DFT results

HfZrSi2O8 (I-4m2, tetragonal), neutral Si vacancy (V_Si) (site 2 of 2), supercell of 36 atoms / GGA-PBE (remark: doubtful) / highest spin magnetic moment among all atomic sites: 0.503 μ_B
In3GaAlP5 (R3m), (11-20) surface, 8.1 Å film / HSE03 / E_vac − E_CBM: 3.79 eV
LiAgF2 (Pmn21), (100) surface, 9.4 Å film / SCAN / E_vac − E_CBM: 4.77 eV
Ga2AlSbAs2 (C2, monoclinic) / MACE-MPA-0 (machine-learned potential) / isotropic shear modulus μ (Hill approximation): 29.25 GPa / Young's modulus (Voigt–Reuss–Hill average): 75.07 GPa / ω_max(Γ) of the simulation cell: 321.9 cm^-1
In2AlAsSb2 (P3m1, trigonal), Se dopant on a Sb site (Se_Sb) (next to 1 Al and 3 In), substituted fraction x = 1/8 / r²SCAN / cell length a: 4.417 Å / lattice parameter c: 10.92 Å / average distance from the dopant site to its 4 nearest neighbors: 2.714 Å / volume change per atom: -0.606 %
TaP (11-20) surface (P-6m2, hexagonal), 11.6 Å thick film / GGA-PBEsol / density of states N(E) averaged over approximately E_F ± 0.2 eV: 0.434 states/eV per atom
WMoS2Te2, vanadium dopant on a Mo site in a sheet, with 25% vanadium and +2.4% equibiaxial strain in the sheet plane / optB86b-vdW / net magnetic moment of the simulation cell (spin only): 0.963 μ_B / highest spin magnetic moment among all atomic sites: 0.370 μ_B
SiO2 (C2), H substituting for O (site 4 of 5), 1 in 16 / GGA-PBE / cell length a: 7.867 Å / unit-cell parameter b: 12.12 Å / lattice parameter c: 5.022 Å / average distance from the dopant site to its 2 nearest neighbors: 1.724 Å / volume change per atom: 2.564 %
L10 MgIn (101) surface, 13.1 Å thick film / GGA-PBE / average nearest-neighbour interatomic distance: 3.173 Å / height difference between the highest and lowest nuclei in the film: 10.59 Å / minimum distance between any two atoms: 3.160 Å
W3MoS7Se (P3m1, trigonal), neutral Se vacancy (V_Se), 48-atom cell, μ_i = μ_i(pure element) / PBE+D3(BJ) / formation energy E_f: 2.65 eV
Pb4SnSeTe4 (100) surface (Imm2, orthorhombic), 6.9 Å thick film / revPBE (remark: doubtful: it includes the strain energy of another functional's geometry) / surface energy: 0.37 J m-2
ZrMoN2 (P-6m2, hexagonal), O dopant on a N site (O_N), substituted fraction x = 1/18 / LAK / density of states N(E) averaged over approximately E_F ± 0.4 eV: 0.432 states/eV per atom
Ta2NbC3 (Immm, orthorhombic) / PW91 (remark: doubtful: it includes the strain energy of another functional's geometry) / formation enthalpy: -0.66 eV per atom
β-SbO2 (001) surface, 3.9 Å thick film / PBE+D3(BJ) / work function: 6.03 eV
LaY3Se4 (Pm-3m, cubic) / LDA / density: 6.319 g/cm^3 / average nearest-neighbour interatomic distance: 2.872 Å / cell length a: 5.745 Å / avg. distance from La to its 6 NNs: 2.872 Å / avg. distance from Y to its 6 NNs: 2.872 Å
WMoN2 (Pmn21), O substituting for N (next to 5 Mo and 1 W), 12.5% O / GGA-PBEsol / density of states N(E) averaged over approximately E_F ± 0.4 eV: 0.454 states/eV per atom